Simulation summary

| Formula | Symmetry | System | Theory | Remark | Energy relative to the Pm order with 50% unlike pairs [meV/atom] |
|---|---|---|---|---|---|
| ordered Ga$_{0.375}$Al$_{0.625}$N | P1, no. 1 | ordered, space group P1, 58% unlike pairs | rev-vdW-DF2 | doubtful: it includes the strain energy of another functional's geometry | -2.337 |